crystal; space group; functional; result
TiNiCu; I4mm, No. 107; r2SCAN; "Ni quadrupolar coupling constant CQ (absolute value) 9.86 MHz; highest pure quadrupole resonance frequency of nickel 4.93 MHz; zz component of the Cu electric-field-gradient tensor in its principal axis system -1.68 ×10²¹ V/m²; asymmetry parameter of the electric field gradient at Cu 0.00; Cu quadrupolar coupling constant CQ (absolute value) 8.93 MHz; highest pure quadrupole resonance frequency of copper 4.46 MHz"
MgInF3; C2/m, No. 12; r2SCAN+rVV10; "closest Mg–F contact distance 1.90 Å; closest In–F contact distance 2.18 Å"
YNiAl4Ge2; R-3m, No. 166; r2SCAN; bulk elastic modulus 95 GPa
La3Pd8Ag; R3m, No. 160; r2SCAN; mean imaginary part of the interband dielectric function from 800 to 2500 nm 38